orthorhombic Cd$_3$PbSSeTe$_2$ [Fmmm]
functional: r²SCAN
cell volume per atom: 26.6 Å3/atom

tetragonal Cu$_2$ZnGeTe$_4$ [I$\bar{4}$]
functional: PBEsol
cell volume per atom: 26.6 Å3/atom

SiSbTe2S [P1]
functional: r2SCAN+D3(BJ)
cell volume per atom: 29.6 Å3/atom

tetragonal Ta$_2$WMo [P4/mmm]
functional: EAM (force field)
cell volume per atom: 16.7 Å3/atom

orthorhombic LaPt$_2$Au$_2$ [Immm]
functional: MS-B86bl
cell volume per atom: 20.0 Å3/atom

monoclinic In$_6$TeS$_3$Se$_2$ [Cm]
functional: PET-OMAD-S+D3(BJ) (machine-learned potential)
cell volume per atom: 27.0 Å3/atom

monoclinic Ta$_4$V$_4$Ga$_3$Ge [P2/m]
functional: r²SCAN
cell volume per atom: 15.1 Å3/atom

tetragonal MnPdNi$_4$ [P4mm]
functional: PBEsol
cell volume per atom: 11.6 Å3/atom